DFT results

At the BEEF-vdW level, the Cu2Ti3(110) surface (I4/mmm) (6.5 Å film) shows a work function of 4.40 eV.

According to HSE06, the Zn2Pt3(10-11) surface (R-3m) (9.7 Å film) has a density of states within about 0.2 eV of the Fermi level of 0.393 states/eV per atom.

At the r²SCAN+SOC level, the (010) surface of SrLaGa2 (P21/m) (6.5 Å film) (remark: doubtful: it includes the strain energy of another functional's geometry) shows a surface energy of 0.84 J/m².

According to PET-MAD-S 1.6 (machine-learned potential), a substitutional Si impurity at the Sb site (next to 2 Sb and 4 Sn) in SnSb3 (Pmm2) (1 in 24) has a substitution energy of 1.05 eV.

According to PBEsol, the NiVGe(110) surface (Pnma) (4.6 Å film) has a work function of 4.64 eV.

At the LDA level, CrTe2I (C2/m) shows a net magnetic moment of 0.75 μB per atom.

At the PBEsol level, Se substituting for O in Ti6O (P-31c) (1 in 6) shows a density of states within about 0.4 eV of the Fermi level of 0.869 states/eV per atom.

At the sX-LDA level, Sb4AsTe7 (P-3m1) shows a density of states within about 0.4 eV of the Fermi level of 0.349 states/eV per atom.